Computed values

When ThPS (#129) is calculated with r2SCAN meta-GGA, the formation energy is -1.78 eV atom⁻¹.
When TiTaW (#74) is calculated with DFT (PBEsol), the formation energy is -0.01 eV atom⁻¹.
We ran HSE06 hybrid DFT on Ga2SbBi (#160) and found that its calculated electronic band gap is 0.00 eV.
When bulk Janus 3R-MoSSe is calculated with DFT-LDA, the incompressibility is 62 GPa.
We ran DFT (PBE) on TiCrN2 (#123) and found that its net magnetization is 0.62 μB/atom.
We ran DFT (PBE) on LaPd2GaSb (#28) (SL with (m, n) = (2, 2)) and found that its average bond length from Ga to its 4 closest atoms is 2.547 Å.
When a sheet of ScGe2SbS5 is calculated with rVV10 (remark: doubtful), the E_vac − E_CBM is 5.71 eV.
We ran PBE+D3 on a two-dimensional (2D) nanosheet of Bi2SeTe2 (180°-twisted bilayer, Te-on-Se stacking) (remark: doubtful) and found that its E_vac − E_CBM is 4.49 eV.
When a sheet of CdInAlS4 (two layers, parallel, S over S) is calculated with DFT-LDA (remark: doubtful), the IP is 5.01 eV.
When MnNi3Al4 (#123) is calculated with DFT (PBE) (remark: doubtful: it includes the strain energy of another functional's geometry), the formation energy is -0.55 eV atom⁻¹.
We ran DFT (PBEsol) on CoPtNi4Cu2 (#156) (SL with (m, n) = (1, 1)) and found that its near-Fermi-level density of states (DOS, window half-width ≈ 0.4 eV) is 1.223 states/eV per atom, its spin polarisation in the vicinity of the Fermi level is -58.54 % and its max. atomic spin moment m_s is 1.707 Bohr magnetons.
We ran DFT-LDA on RuPtIr2Co2 (#6) (SL with (m, n) = (2, 2)) and found that its theoretical density is 17.24 g/cm3, its mean nearest-neighbor separation is 2.521 Å, its lattice parameter a is 6.318 Å, its b-axis lattice constant is 2.646 Å, its unit-cell parameter c is 9.202 Å and its lattice angle β of the conventional cell is 90.05 degrees.